Simulation summary

According to DFT (PBEsol), RuMn (space group P4/mmm) has a V/N of 12 Å3/atom.